crystal	symmetry	system	method	formation energy [eV]
TlCuHfSe3	Cmcm	neutral Hf interstitial, 36-atom cell, from the pure elements	DFT (PBEsol)	1.32
rhombohedral FeCr3Mo2	R-3m	neutral antisite Cr on the Fe sublattice, 24-atom supercell, elemental reference states	SevenNet-0 (machine-learned potential)	0.24